First-principles data

monoclinic HfO2 (P21/c), C on O's site next to interstitial Li by DFT-HSE06 (remark: shallow levels aren't counted) → min. stable charge state -1 e